DFT results

## the reaction CH3CH2OH* → CH2CH2OH* + H* on Mo(110) precovered with 2.3 acac per nm², 1.75 nm² cell, acac: acetylacetonate
optB88-vdW//rev-vdW-DF2 results
remark: the same calculation in rev-vdW-DF2 missed its lab check on clean surfaces' barriers; the layer has a lower arrangement that the search missed; the clean surface's cell may differ in width
ΔEa,app (covered − clean), with gas-phase reference states: 0.18 eV

## reaction Ru(Me-amd)2(CO)2* → Ru(Me-amd)2(CO)* + CO* on Ru(0001) precovered with 1.3 Me-amd per nm², 1.59 nm² cell, Me-amd: N,N'-dimethylacetamidinate
RPBE//rev-vdW-DF2 results
remark: the search may have missed a lower arrangement of the layer; the clean surface was searched harder than the layer
ΔEa,app (covered − clean), with gas-phase reference states: 0.60 eV

## the reaction Rh(CH2CHCHCH2)(Cp)* + O* → Rh(cyclo[CCHCHCHCH])(CH2CHCHCH2)* + OH* on Rh(111) precovered with 10.2 O per nm², 1.57 nm² cell
RPBE//rev-vdW-DF2 results
remark: the barrier may be too high, as the path starts above the reactants' lowest state; the clean surface's cell may differ in width; it binds differently on the clean surface
ΔEa,app (covered − clean), with gas-phase reference states: 2.01 eV